First-principles data

According to CAM-B3LYP, the magnesium tin oxide Mg2SnO4 in C2/m has an onset energy of strong light absorption (abs. coeff. 10/μm) of 7.888 eV, a R(589 nm) of 5.703 %, a n at 589 nm of 1.627, a 589 nm extinction coefficient of 0.000, a n at 193 nm of 1.765 and a 193 nm extinction coefficient of 0.000. At the SevenNet-0 (machine-learned potential) level, HfTiPt9In intermetallic in I4/mmm (under an applied pressure of 8 GPa) shows an average volume per atom of 15.7 Å³/atom. At the r2SCAN+SOC level, MgZrPd2 intermetallic in P63/mmc shows a formation energy per atom of -0.66 eV/atom. According to PET-OMAD-S (machine-learned potential), CsCl-type AlIr (+0.75% [001] uniaxial strain) has an average volume per atom of 13.4 Å³/atom.